Computed values

At the PBEsol on HSE06 geometries level, a C dangling bond (backed by three Si) (charge -1; 0.8 Å into the 4H-SiC from the interface at the C face (000-1) of 4H-SiC; nearest its centre are C at 0.0 Å, Si at 1.8 Å and Si at 1.8 Å) in a stack of model 3 of SiO2 on polar 4H-SiC surfaces (remark: atoms' shifts narrowly missed their lab check; one small model of the interface) shows an initial-state C 1s binding-energy shift caused by the defect (one atom 0.0 Å from the defect's centre) of -1.84 eV, an initial-state Si 2p binding-energy shift caused by the defect (mean over 3 atoms 1.8 Å from the defect's centre) of -0.90 eV, an initial-state C 1s binding-energy shift caused by the defect (mean over 2 atoms 3.0 Å from the defect's centre, the lower in value of 2 sorts there) of -0.60 eV, an initial-state C 1s binding-energy shift caused by the defect (one atom 3.0 Å from the defect's centre, the higher in value of 2 sorts there) of -0.54 eV, an initial-state C 1s binding-energy shift caused by the defect (mean over 6 atoms 3.1 Å from the defect's centre) of -0.58 eV and an initial-state O 1s binding-energy shift caused by the defect (one atom 3.2 Å from the defect's centre, the lower in value of 2 sorts there) of -0.62 eV.